Li2UN2 (P-3m1), P substituting for N, 1 in 18; HSE06 hybrid DFT; density of states within about 0.4 eV of the Fermi energy 0.013 states/eV per atom; total magnetic moment per cell 18 μB; largest on-site spin moment 1.606 μB
Mo$_{12}$Ir$_2$PtAl (Pmm2), H$_{i}^{0}$, relative to the pure elements, supercell of 32 atoms; MACE-MPA-0 (machine-learned potential); defect formation enthalpy ΔH$_f$ 0.26 eV
(110) ordered Cd$_{0.5}$Hg$_{0.5}$Se$_{0.5}$Te$_{0.5}$ surface (Pmc2$_1$), 7.7 Å slab; DFT-LDA (remark: doubtful: it includes the strain energy of another functional's geometry); surface energy per unit area 0.26 J m-2
Cs2TaBr2Cl2I2 (Fmmm); r2SCAN-L (remark: doubtful: a missing or small moment may come from starting with too little spin, or none); calculated band-gap energy 0.00 eV
(110) Ti$_4$IrRh surface (P4/mmm), 8.6 Å slab; HSE06 hybrid DFT; workfunction 4.25 eV
LaTaGe (P4/nmm); r2SCAN meta-GGA; density of states within about 0.4 eV of the Fermi energy 0.690 states/eV per atom
KB2SbO6 (R-3), Ti substituting for Sb, 1 in 4; HSE06 hybrid DFT (remark: doubtful: two programs disagree under PBEsol); ΔE$_{sub}$ -2.38 eV
Sc$_3$AuO$_6$ (P$\bar{1}$); MACE-MPA-0 (machine-learned potential); lowest Γ-point phonon frequency excluding acoustic modes (imaginary reported as negative) 118.5 cm-1
(100) CaPtSiGe$_2$ surface (I4mm), 8.7 Å slab; r2SCAN meta-GGA; workfunction 4.28 eV
(11$\bar{2}$0) Ag$_2$PdSn surface (P$\bar{6}$m2), 4.5 Å slab; r2SCAN+SOC; workfunction 4.38 eV
CoPt2Cu (P4/mmm); r2SCAN meta-GGA; unit-cell edge length a 2.720 Å; c-axis length 7.241 Å; theoretical density 15.89 g cm⁻³; nearest-neighbor distance averaged over all atoms 2.634 Å; minimum interatomic distance 2.626 Å
RbMgSbBr6 (P312), Cl substituting for Br, 16.7% Cl; optB88-vdW; calculated largest eigenvalue gap in the neighborhood of the Fermi level 3.092 eV; calculated energy separation between the highest filled and lowest empty states 3.092 eV
In$_2$GaSb$_3$ (P3m1), B$_{Ga}$ (site 1 of 2), sublattice concentration 1/8; PET-MAD-S 1.6+D3(BJ) (machine-learned potential); ΔE$_{sub}$ 2.47 eV
(11$\bar{2}$0) RuRh$_2$Pd surface (R$\bar{3}$m), 5.4 Å slab; HSE12; workfunction 4.87 eV
Ge5Si7 (Pm), neutral Si vacancy (site 3 of 7), 24-atom cell; r2SCAN meta-GGA; mean outward relaxation of the nearest neighbours around the defect -0.545 Å; maximum displacement of a host atom from its unrelaxed position 2.107 Å
4H-SiC (P63mc), Fe substituting for Si (site 2 of 2), 1 in 16; r2SCAN+rVV10; calculated largest eigenvalue gap in the neighborhood of the Fermi level 0.768 eV; calculated energy separation between the highest filled and lowest empty states 0.768 eV; vs experimental value: undoped SiC (4H, P63mc): band gap = 3.26 eV (below 5 K)
BaOs4Sb12 (Im-3), neutral Os vacancy, 34-atom cell; vdW-DF; density of states within about 0.4 eV of the Fermi energy 0.475 states/eV per atom
Ti$_4$Ni$_7$Ge$_6$ (Im$\bar{3}$m), Mn$_{Ni}$ (6-fold site), sublattice concentration 1/14; SevenNet-0 (machine-learned potential); ΔE$_{sub}$ 0.28 eV
Ca3Al4Sn2 (P31m), neutral Ca-on-Sn antisite, 54-atom cell, from the pure elements; r2SCAN meta-GGA; defect formation enthalpy ΔH$_f$ 2.60 eV
TiTaCo$_2$Al$_4$ (P4mm); DFT (PBEsol); density of states within about 0.4 eV of the Fermi energy 0.697 states/eV per atom
(100) CaNi$_2$O$_5$ surface (Pmmn), 5.4 Å slab; DFT (PBEsol); net magnetic moment μ 0.24 Bohr magnetons per atom
In2Te3 (R-3c), (0001) surface, 6.7 Å film; DFT (PBEsol); calculated smallest direct gap 0.237 eV; vs experimental value: bulk In2Te3 (F-43m): smallest direct gap = 1.14 eV (298 K)
(100) Sr$_4$SbTe$_2$Cl surface (I4/mmm), 6.5 Å slab; r2SCAN meta-GGA; ionization potential 3.97 eV
Sr$_2$Au$_3$Bi (Fmmm), V$_{Sr}^{0}$ (13-fold site), relative to the pure elements, supercell of 36 atoms; HSE06 hybrid DFT (remark: doubtful: it includes the strain energy of another functional's geometry); defect formation enthalpy ΔH$_f$ 3.43 eV